We ran HISS on interstitial H near the interface of SiO2 with the ±c faces of 4H-SiC (4.7 Å into the 4H-SiC from interface 2, the C face, (000-1), of 4H-SiC against SiO2, bonded to 1 C + 1 Si at charge +1, bonded to 3 Si at charge -1) (remark: one site in one model; a metastable level in HSE06; the same calculation in HSE06 missed its lab check) and found that its thermodynamic transition level ε(+1/0) relative to the 4H-SiC valence band maximum is 2.75 eV and its thermodynamic transition level ε(0/-1) relative to the 4H-SiC valence band maximum is 1.52 eV.
When V_O near the Al2O3/4H-SiC(0001) interface (interface 2 between 4H-SiC (C face, (000-1)) and amorphous Al2O3, 3.1 Å into the Al2O3, 3 Al nearest neighbours) is calculated with TASK (remark: one site in one model; a lower structure may be missing; the same calculation in HSE06 missed its lab check), the thermodynamic transition level ε(+2/+1) relative to the 4H-SiC valence band maximum is 0.75 eV.